First-principles data

* FrSnAs (francium tin arsenide) (P63mc, no. 186): r²SCAN hole effective mass (harmonic mean over directions) 0.239 mₑ
* Cu4Hg2Si2S4Te3Se (P1): r²SCAN hole effective mass (harmonic mean over directions) 0.213 mₑ, mixing energy relative to Cu2HgSiS2Se2 and Cu2HgSiS2Te2 in the C2 structure 5.609 meV atom⁻¹
* LiBa3SrBi3O12 (R-3m, no. 166): HSE06 (remark: doubtful) hole effective mass (harmonic mean over directions) 1.458 mₑ
* Ga2Se5 (gallium selenide) (C2/m, no. 12): rVV10 hole effective mass (harmonic mean over directions) 0.768 mₑ, VRH shear modulus G 14.18 GPa, VRH-averaged elastic modulus E 35.61 GPa, Poisson's ratio (Voigt–Reuss–Hill average) 0.255
* Hf2Pt2S3Se5 (Cm, no. 8): rVV10 hole effective mass (harmonic mean over directions) 0.513 mₑ, VRH shear modulus G 21.64 GPa, VRH-averaged elastic modulus E 55.23 GPa, Poisson's ratio (Voigt–Reuss–Hill average) 0.276
* boron monoselenide (Fmm2, no. 42), sheet, 2 monolayers: revTPSS (remark: doubtful: the result may owe much to the strain of another method's geometry) hole effective mass (harmonic mean over directions) 5.875 mₑ
* Na3GaI4 (sodium gallium iodide) (I4/mmm, no. 139): r²SCAN hole effective mass (harmonic mean over directions) 0.342 mₑ
* nickel molybdate (Cmcm, no. 63): optB88-vdW (remark: doubtful) hole effective mass (harmonic mean over directions) 3.285 mₑ
* Cu4Bi4Hf2O8SeS3 (Amm2, no. 38): r²SCAN (remark: doubtful) hole effective mass (harmonic mean over directions) 0.820 mₑ
* Y2HoCs3Se6 (yttrium holmium cesium selenide) (C2/m, no. 12): r²SCAN hole effective mass (harmonic mean over directions) 0.460 mₑ, max. atomic spin moment m_s 3.842 Bohr magnetons
* Zr3S2Se4 (R3, no. 146): r²SCAN hole effective mass (harmonic mean over directions) 0.638 mₑ
* Mg2TeS (Cm): r²SCAN (remark: doubtful) hole effective mass (harmonic mean over directions) 0.690 mₑ